First-principles data

Cr2F11FrRa2 (#139)
functional: r²SCAN+U shifted to the HSE06 gap
lowest photon energy with direct absorption coefficient α_dir ≥ 1 μm⁻¹: 6.87 eV
computed excess of the optical onset over the energy gap: 1.01 eV
lowest photon energy with direct absorption coefficient α_dir ≥ 10 μm⁻¹: 6.91 eV
α_dir(589 nm): 0.00 per μm
ideal solar cell efficiency η (thickness L = 0.5 μm, direct absorption): 0.0 %